Computed values

We ran r²SCAN on GaSb covered by a-Ti0.9Zr0.1O2 (remark: a learned potential made the glass; this method failed its lab check) and found that its gate dielectric density is 3.494 g/cm^3 and its optical permittivity of the dielectric is 4.691.

When GaN covered by a-Ba0.7Nb0.3O1.45 is calculated with r²SCAN (remark: a learned potential made the glass), the gate dielectric density is 4.702 g/cm^3 and the optical permittivity of the dielectric is 3.237.

When amorphous Sc0.8Zr0.2O1.6 on GaN is calculated with r²SCAN (remark: a learned potential made the glass), the gate dielectric density is 4.080 g/cm^3 and the optical permittivity of the dielectric is 4.300.

We ran r²SCAN on GaP covered by a-Nb0.7Al0.3O2.2 (remark: a learned potential made the glass; this method failed its lab check) and found that its gate dielectric density is 3.624 g/cm^3 and its optical permittivity of the dielectric is 3.648.

We ran r²SCAN on Ge covered by a-Al0.7Ge0.3O1.65 (remark: a learned potential made the glass; this method failed its lab check) and found that its gate dielectric density is 3.229 g/cm^3 and its optical permittivity of the dielectric is 2.636.

When amorphous Sc0.7Si0.3O1.65 on Ge is calculated with r²SCAN (remark: a learned potential made the glass; this method failed its lab check), the gate dielectric density is 3.206 g/cm^3 and the optical permittivity of the dielectric is 3.405.

We ran r²SCAN on 4H-SiC covered by a-Ti0.7Hf0.3O1.71N0.19 (remark: a learned potential made the glass) and found that its gate dielectric density is 5.169 g/cm^3 and its optical permittivity of the dielectric is 4.882.

We ran r²SCAN on 1L-WSe2 covered by a-Al0.7Y0.3O1.5 (remark: a learned potential made the glass; this method failed its lab check) and found that its gate dielectric density is 3.710 g/cm^3 and its optical permittivity of the dielectric is 3.046.

When Ge covered by a-Al0.6Sr0.4O1.3 is calculated with r²SCAN (remark: a learned potential made the glass; this method failed its lab check), the gate dielectric density is 3.455 g/cm^3 and the optical permittivity of the dielectric is 2.726.

When 4H-SiC covered by a-Sr0.7Sc0.3O1.15 is calculated with r²SCAN (remark: a learned potential made the glass), the gate dielectric density is 4.094 g/cm^3 and the optical permittivity of the dielectric is 3.375.

When Si covered by a-Ti0.9Sm0.1O1.95 is calculated with r²SCAN (remark: a learned potential made the glass; this method failed its lab check), the gate dielectric density is 3.687 g/cm^3 and the optical permittivity of the dielectric is 4.392.

We ran r²SCAN on GaN covered by a-Ti0.9Nb0.1O2.05 (remark: a learned potential made the glass) and found that its gate dielectric density is 3.210 g/cm^3 and its optical permittivity of the dielectric is 4.334.